Computed values

pristine (-111) facet of m-HfO2, intact adsorbed BuSH, surface concentration Γ = 0.76 nm⁻² by r2SCAN on r2SCAN+rVV10 geometries => change in the vacuum energy level from the adsorbate-free to the adsorbate-covered surface -0.34 eV